According to RPBE ΔSCF on r²SCAN+rVV10 geometries, a surface Ru atom (bonded to O and 9 Ru, and to Cl of the adsorbate; 1.1 Å below the adsorbate-free surface's top heavy atom) beside reacted SiMe3Cl (split into C3H9Si (on O) and Cl (on Ru)) on O-precovered Ru(0001) (0.25 ML, hcp sites, 2×2) (surface coverage 0.99 nm⁻²) (remark: its lab check passed, but had no case like this; other products may be lower) has a Ru 3d5/2 binding energy (referenced to the Fermi level, calibrated to one measured line) of 280.04 eV and a ΔBE(Ru 3d5/2) vs. the substrate peak of 0.04 eV.